First-principles data

the aqueous equilibrium [SbCl3(OH)]⁻ + H2O ⇌ [SbCl3(OH)2]²⁻ + H⁺ by DLPNO-CCSD(T)/CBS//B3LYP-D4 plus ωB97M-V/SMD solvation with no outer waters and a literature proton hydration energy (remark: the same calculation in ωB97M-V/SMD missed its lab check; the method's mean absolute error on like measurements is 4.4 log units) → pK_a at 25 °C 10.4
reaction [AuCl(H2O)](aq) ⇌ [AuCl(OH)]⁻(aq) + H⁺(aq) by LC-ωPBE-D3(BJ)/SMD//B3LYP-D4 with no outer waters and a literature proton hydration energy (remark: the same calculation in ωB97M-V/SMD missed its lab check; the method's mean absolute error on like measurements is 4.1 log units) → pK_a at 25 °C 7.9
acid ionization of [Ga(C3H4N2)(H2O)5]³⁺ in water to H⁺ and the conjugate base [Ga(C3H4N2)(OH)(H2O)4]²⁺, ligand, in any protonation state: imidazole by PBE0-D3(BJ)/SMD//B3LYP-D4 with 12 explicit outer waters (remark: the same calculation in ωB97M-V/SMD missed its lab check; the method's mean absolute error on like measurements is 2.2 log units) → pK_a at 25 °C 1.3
aqueous ionization of [CdF(H2O)5]⁺ to [CdF(OH)(H2O)3] and H⁺ accompanied by H2O loss by LC-ωPBE-D3(BJ)/SMD//B3LYP-D4 with no outer waters and a literature proton hydration energy (remark: the same calculation in ωB97M-V/SMD missed its lab check; the method's mean absolute error on like measurements is 4.1 log units; a structure keeps a stray imaginary mode) → pK_a at 25 °C 11.7
dissociation step [Zn(C2HO4)(H2O)4]⁺ = [Zn(C2O4)(H2O)4] + H⁺ (aqueous), ligand, in any protonation state: oxalate by LC-ωPBE-D3(BJ)/SMD//B3LYP-D4 with no outer waters and a literature proton hydration energy (remark: the same calculation in ωB97M-V/SMD missed its lab check; the method's mean absolute error on like measurements is 4.1 log units) → pK_a at 25 °C 0.9
deprotonation of C2H6NO2⁺ to C2H5NO2 and H⁺ in aqueous solution, ligand, in any protonation state: glycinate by DLPNO-CCSD(T)/CBS//B3LYP-D4 plus ωB97M-V/SMD solvation with no outer waters and a literature proton hydration energy (remark: the same calculation in ωB97M-V/SMD missed its lab check; the method's mean absolute error on like measurements is 3.2 log units) → pK_a at 25 °C 3.1
dissociation step [SnF(H2O)3]⁺ = [SnF(OH)(H2O)2] + H⁺ (aqueous) by PBE0-D3(BJ)/SMD//B3LYP-D4 with 12 explicit outer waters (remark: the same calculation in ωB97M-V/SMD missed its lab check; the method's mean absolute error on like measurements is 2.2 log units) → pK_a at 25 °C 5.0
the aqueous equilibrium [NbO(C2H3O2)(OH)2(H2O)] + H2O ⇌ [NbO(C2H3O2)(OH)3(H2O)]⁻ + H⁺, ligand, in any protonation state: acetate by DLPNO-CCSD(T)/CBS//B3LYP-D4 plus ωB97M-V/SMD solvation with no outer waters and a literature proton hydration energy (remark: the same calculation in ωB97M-V/SMD missed its lab check; the method's mean absolute error on like measurements is 4.4 log units) → pK_a at 25 °C 7.7
deprotonation of C10H9N2⁺ to C10H8N2 and H⁺ in aqueous solution, ligand, in any protonation state: 2,2′-bipyridine by r2SCAN-D4/SMD//B3LYP-D4 with no outer waters and a literature proton hydration energy (remark: the same calculation in ωB97M-V/SMD missed its lab check; the method's mean absolute error on like measurements is 3.4 log units) → pK_a at 25 °C 7.3
proton dissociation step [Co(H2PO4)(H2O)5]^2+ <=> [Co(HPO4)(H2O)5]^+ + H^+ in water, ligand, in any protonation state: phosphate by ωB97M-V/SMD//B3LYP-D4 with 12 explicit outer waters (remark: this method missed its lab check; the method's mean absolute error on like measurements is 1.6 log units; a structure keeps a stray imaginary mode) → pK_a at 25 °C -0.1, standard Gibbs free energy of reaction at 25 °C -0.5 kJ mol⁻¹
the aqueous equilibrium [PdCl(H2O)3]⁺ ⇌ [PdCl(OH)(H2O)2] + H⁺ by r2SCAN-D4/SMD//B3LYP-D4 with 12 explicit outer waters (remark: the same calculation in ωB97M-V/SMD missed its lab check; the method's mean absolute error on like measurements is 2.6 log units) → pK_a at 25 °C 1.9
proton dissociation step [Ni(NH2OH)(H2O)5]^2+ <=> [Ni(NH2O)(H2O)5]^+ + H^+ in water, ligand, in any protonation state: hydroxylamine by LC-ωPBE-D3(BJ)/SMD//B3LYP-D4 with no outer waters and a literature proton hydration energy (remark: the same calculation in ωB97M-V/SMD missed its lab check; the method's mean absolute error on like measurements is 4.1 log units) → pK_a at 25 °C 12.3